C4H10N4S2 in P-1 (at 4 GPa) was studied in HSE06+D3 (remark: doubtful), where its hole eff. mass (directional harmonic avg.) equals 1.909 mₑ. Within HSE06, delafossite copper(I) gallium oxide (-0.75% uniaxial strain along [11-20]) (remark: doubtful) is found to have a hole eff. mass (directional harmonic avg.) of 2.208 mₑ. Within r2SCAN, the lutetium copper oxide Lu3CuO6 in P-1 (+1.5% uniaxial strain along [010]) (remark: doubtful) is found to have a hole eff. mass (directional harmonic avg.) of 1.346 mₑ. tantalum(V) oxide in Pbam (-1% uniaxial strain along [100]) was studied in PBEsol (remark: doubtful), where its hole eff. mass (directional harmonic avg.) equals 4.699 mₑ. Within r2SCAN, RbIF6 in R-3m (remark: doubtful) is found to have a hole eff. mass (directional harmonic avg.) of 4.254 mₑ. Within r2SCAN, SrCu2S2 in I4/mmm is found to have a hole eff. mass (directional harmonic avg.) of 1.537 mₑ, a Hill shear modulus of 28.93 GPa, a Hill Young's modulus EH of 77.14 GPa, a second-order elastic constant C11 of 151.1 GPa and a second-order elastic constant C12 of 27.94 GPa. Within rVV10, C4H6N2S2Pb in Pmmn is found to have a hole eff. mass (directional harmonic avg.) of 1.165 mₑ, a Hill shear modulus of 5.82 GPa, a Hill Young's modulus EH of 15.20 GPa and a Poisson's ratio (Hill) of 0.307. CaMgC2N4 in R-3m was studied in WC, where its hole eff. mass (directional harmonic avg.) equals 1.100 mₑ. Sr3Ca5Ni2S12 in R32 (-2.4% biaxial strain in the (11-20) plane, other dimensions held) was studied in PBEsol (remark: doubtful: the gap is so narrow that the bands may be inverted), where its hole eff. mass (directional harmonic avg.) equals 0.644 mₑ. Li2Ga2SiS6 in Cc was studied in r2SCAN, where its hole eff. mass (directional harmonic avg.) equals 0.955 mₑ, its Hill shear modulus equals 22.49 GPa, its Hill Young's modulus EH equals 55.66 GPa, its Poisson's ratio (Hill) equals 0.237 and its aggregate compressional wave velocity VP equals 4.902 km s⁻¹. MgGa2Se2S2 in C2 (on the lattice of MgAl2Se2S2) was studied in HSE06 (remark: doubtful), where its hole eff. mass (directional harmonic avg.) equals 0.607 mₑ. Within r2SCAN, Cd2InSbO6 in R3 is found to have a hole eff. mass (directional harmonic avg.) of 2.406 mₑ, a Hill shear modulus of 69.54 GPa, a Hill Young's modulus EH of 182.9 GPa, a second-order elastic constant C11 of 298.6 GPa and a second-order elastic constant C12 of 150.3 GPa.